Formula; Space group; Case; Functional; Remark; Result
the gas-phase dissociative electron attachment e⁻ + Mo(EtCp)2H2 → Mo(EtCp)H2⁻ + EtCp; -; -; B2GP-PLYP-D3(BJ)//ωB97X-D3(BJ); "not checked against measurements; the double hybrid and the other functionals disagree; a ground state's spin is unsure"; thermodynamic energy threshold E_thr at 0 K 4.52 eV
O-deficient monoclinic HfO2 (P21/c) with 4.69% of O sites vacant and uncompensated; -; σ = 0, Hf32O61 supercell; HSE06 on r2SCAN+rVV10 geometries; not checked against measurements; calculated band gap (counting any defect levels) 1.8 eV
α-quartz silica; P3221; substitutional Pb on the Si site, most stable geometry for each charge state; DD-r2SCAN; "a doubtful state; not checked against measurements"; "lowest principal value of the force dipole tensor at defect charge q = -2, Fermi level at the top of the valence band (positive when it dilates the crystal) 0.0 eV; median eigenvalue of P_ij for q = -2 and E_F = E_v (positive = lattice expansion) 5.7 eV; largest eigenvalue of the defect force-dipole tensor at charge -2, with the Fermi level at the valence band edge (positive when the defect expands the lattice) 14.0 eV"
bare Mo(110) substrate; -; ordered monolayer of the thiol C6H6S (R-SH → RS* + ½ H2, R = phenyl), 4.09 molecules per square nanometre, with 2 in the computational cell; r2SCAN+rVV10 on rev-vdW-DF2 geometries; not checked against measurements; "grafting energy per molecule from the vapour onto the ungrafted surface (favourable when negative) -2.94 eV; work function of the bare surface 4.77 eV"
hexagonal wurtzite AlN containing scandium on 50% of cation sites, arranged as whole columns along [0001]; -; variable-cell relaxation to zero stress, Al24Sc24N48 supercell, single-domain state; r2SCAN+rVV10; uncertain, as one strain is very soft; "piezoelectric modulus d31 -27.3 pm/V; piezoelectric modulus d15 -1.4 pm/V"
m-zirconia; -; substitutional S on the O site, on O bonded to 3 Zr at 2.09 Å on average, magnetization 0 μB per cell at charge +6 and 1 μB per cell at charge +5, not the lowest-energy form at charge +5; DD-r2SCAN; "it has rearranged away from the named sites; one charge is never the lowest (negative U); an unsure charge correction; the host also self-traps holes; such values missed their lab check"; E_em for hole capture at q = +5 (vertical, if radiative) 3.43 eV
[NiF(H2O)5]⁺ + F⁻ ⇌ [NiF2(H2O)4] + H2O in water; -; -; r2SCAN-D4/SMD//B3LYP-D4 with 12 explicit outer waters; "the same calculation in ωB97M-V/SMD missed its lab check; the method's mean absolute error on like measurements is 1.9 log units"; log10 of the association constant at 25 °C -1.0
a 2-atom Cu cluster on Si(111), with one H on each top Si atom; -; unreacted with the surface; PBEsol; "the same calculation in r2SCAN+rVV10 missed its lab check; rests on an intact structure that is metastable against reacting with the surface"; energy of the heaped or upright form less the flat-lying form 0.15 eV
gas-phase reaction SiH(NMe2)3 + NH3 → SiH(NH2)(NMe2)2 + HNMe2; -; -; PBE0-D3(BJ); -; "magnitude of the imaginary vibrational frequency at the first-order saddle point 1249 cm-1; d_TS(N-H), breaking bond 1.284 Å; d_TS(Si-N), breaking bond 1.928 Å; transition-state N-H bond length (bond being formed) 1.280 Å; transition-state Si-N bond length (bond being formed) 2.000 Å"
amorphous InGaZnO4 with 6.9 OH per nm²; -; "reaction Ru(tmm)(CO)3 → Ru(tmm)(CO)2* + CO (Ru(tmm)(CO)3 = tricarbonyl(trimethylenemethane)ruthenium) at a full inhibitor layer of butanethiol (bound by BuSH + OH* → C4H9S* + H2O; 5.2 per nm²), less one molecule per cell,, 1.16 nm² cell"; HSE06-D3(BJ)//r2SCAN+rVV10; "not checked against measurements; one patch of a glass that a learned potential made; the slab has a lower form"; "energy of the adsorbed products relative to the separated reactants 2.43 eV; ΔE_rxn (separated reactants → separated products) 2.45 eV"
gas-phase reaction Ta((CH3)3CN)(N(CH3)2)3 → Ta(N(CH3)2)3 + (CH3)3CN; -; -; a collision-limit estimate on ωB97M(2)//PBE0-D3(BJ) with Lindemann falloff; "not checked against measurements; a species has a lower, rearranged form; the products need a change of spin"; log10 of the upper-bound rate coefficient in s⁻¹ (300 °C, 100 Pa N2 buffer gas) -35.1
polar o-ZrO2 with 6.25% of the cations replaced by Ca and 3.12% of the O sites left vacant as compensation; -; fully relaxed, single Zr30Ca2O62 SQS; HSE06 on r2SCAN+rVV10 geometries; "not checked against measurements; the polar phase is strongly distorted"; calculated band gap (counting any defect levels) 5.3 eV
Rh(111): B2* → 2 B*; -; -; harmonic transition-state theory on r2SCAN+rVV10//rev-vdW-DF2; "the same calculation in rev-vdW-DF2 missed its lab check on barriers; the slab's lower magnetic state isn't used"; "log10 k_fwd (s⁻¹) at 200 °C 6.7; log10 k_fwd (s⁻¹) at 300 °C 7.8; log10 k_fwd (s⁻¹) at 400 °C 8.6; 300 °C reverse rate constant per site at unit coverages, log10(k/s⁻¹) 6.7"
F⁻-induced Si–O bond scission in the SiO2 model cluster Si(OSiH3)2(OCH3)-OSiH3 in water; -; associative pathway, 3 additional explicit waters, etchant concentration 1 mol/L; r2SCAN-D4/SMD//B3LYP-D4; "this method missed its lab check; in ωB97M-V/SMD it lies below a neighboring minimum, so is no barrier from that side"; relative Gibbs energy of TS1 (Si-F formation, 25 °C, separated reactants taken as zero) 38.0 kJ mol⁻¹
monoclinic arsenic triselenide (As2Se3); C2/m; Mg in an interstitial position; r2SCAN+rVV10; -; "Bader charge on Mg for defect charge state q = +2 1.66 e; Bader charge on Mg for defect charge state q = 0 1.63 e"
isolated Mg⁰–Tc⁰ atom pair; -; lowest electronic state identified; scalar-relativistic r2SCAN; -; "HOMO energy at 1.1 Å -4.02 eV; HOMO energy at 1.2 Å -3.81 eV; HOMO energy at 1.3 Å -3.57 eV; HOMO energy at 1.4 Å -3.86 eV; HOMO energy at 1.5 Å -4.33 eV; HOMO energy at 1.6 Å -4.55 eV"